First-principles data

| formula | space group | system | functional | remark | eQV_zz/h at the ⁴⁵Sc nucleus [MHz] |
|---|---|---|---|---|---|
| MgO | Fm-3m | Ga-for-Mg substitution next to a Sc-for-Mg substitution (Ga<sub>Mg</sub>–Sc<sub>Mg</sub>), charge -1, spin 1/2, about C2v symmetry, nucleus: Sc with 6 O at 2.15 to 2.32 Å, part of the defect and with the most spin | PBEsol on HSE06 geometries | not checked against measurements; not a gapped ground state in this method; the sign means little, as η is near 1 | -2.10 |